crystal, space group, system, method, remark, result
O6RhSc3, #148, calcium substituting for scandium (Ca_Sc), "r2SCAN, against HSE06's band edges", -, "defect's acceptor level, above the valence-band top 0.85 eV; defect's deepest level, from the nearer band edge 0.85 eV"
beta-InSe, -, palladium substituting for indium (Pd_In), "r2SCAN+rVV10, against HSE06's band edges", -, "defect's acceptor level, above the valence-band top 0.50 eV; defect's deepest level, from the nearer band edge 0.50 eV; peak of the defect's emission 0.42 eV; defect's classical barrier to capture 0.16 eV"
skutterudite CoAs3, Im-3, interstitial Br, a hydrogen-like model (on r2SCAN's band mass), a hydrogen-like estimate, "defect's acceptor level, above the valence-band top 0.00 eV; defect's deepest level, from the nearer band edge 0.00 eV"
Cd4SeTe3, #25, arsenic substituting for selenium (As_Se), "r2SCAN+rVV10, against HSE06's band edges", -, "defect's acceptor level, above the valence-band top 0.39 eV; defect's deepest level, from the nearer band edge 0.39 eV"
BiSbTe3, #160, nitrogen in an interstitial position (N_i), a hydrogen-like model (on r2SCAN+rVV10's band mass), a hydrogen-like estimate, "defect's acceptor level, above the valence-band top 0.00 eV"
orthorhombic GeS, #62, silver substituting for germanium (Ag_Ge), "r2SCAN+rVV10, against HSE06's band edges", -, "defect's acceptor level, above the valence-band top 0.09 eV; defect's deepest level, from the nearer band edge 0.15 eV; peak of the defect's emission 1.16 eV; defect's classical barrier to capture 1.25 eV"
MgCdTe2, P-4m2, Cu on Mg's site, "r2SCAN+rVV10, against HSE06's band edges", -, "defect's acceptor level, above the valence-band top 0.95 eV; defect's deepest level, from the nearer band edge 0.95 eV"
Ag2Ga2SSe3, #5, phosphorus substituting for sulfur (P_S), "r2SCAN, against HSE06's band edges", -, "defect's acceptor level, above the valence-band top 0.86 eV; peak of the defect's emission 0.72 eV; defect's classical barrier to capture 0.93 eV"